[PBEsol] AuNiSe2 in Amm2, No. 38, at 4.5 GPa: electronic density of states near the Fermi level (within about 0.4 eV) = 0.680 states/eV per atom
[r2SCAN] MgCo6Si6 in P6/mmm, on the lattice of MgCo6Ge6: electronic density of states near the Fermi level (within about 0.4 eV) = 0.460 states/eV per atom